Bi₃SiS₆ (Cmc2₁) by r2SCAN+rVV10 => width of the hyperbolic range of photon energy 0.00 eV, chroma C* 10, lightness L* 64, redness a* -3, yellowness b* -10, least plasma energy over polarisations 1.49 eV
ordered Mg₀.₈Cd₀.₂Zn₃Cu₃Ag (R3̄m) by r2SCAN meta-GGA => width of the hyperbolic range of photon energy 0.00 eV, chroma C* 26, lightness L* 79, redness a* 26, yellowness b* 4, least plasma energy over polarisations 7.97 eV